As3PS6 (space group P21) by HSE06+D3(BJ) (remark: doubtful: it includes the strain energy of another functional's geometry) → formation energy referenced to the P21/c phases of As2S3 and P2S3 -0.102 meV atom⁻¹